First-principles data

1. zinc-blende GaAs [F-43m], C on As's site next to S on As's site, charge 0: r2SCAN (remark: such values missed their lab check, which had only other elements; one k-point can split like atoms by about 0.3 eV) ΔE_B(Ga 2p) w.r.t. perfect bulk (initial-state approx., 1 atom, 1.3 Å from defect center) 0.37 eV, initial-state Ga 2p core-level binding-energy shift relative to the perfect crystal, averaged over 2 atoms 2.9 Å from the defect center -0.10 eV, initial-state Ga 2p core-level binding-energy shift relative to the perfect crystal, averaged over 2 atoms 3.2 Å from the defect center 0.42 eV, ΔE_B(Ga 2p) w.r.t. perfect bulk (initial-state approx., 1 atom, 3.9 Å from defect center) -0.07 eV, ΔE_B(Ga 2p) w.r.t. perfect bulk (initial-state approx., 1 atom, 4.2 Å from defect center) 0.54 eV, initial-state Ga 2p core-level binding-energy shift relative to the perfect crystal, averaged over 2 atoms 5.8 Å from the defect center -0.12 eV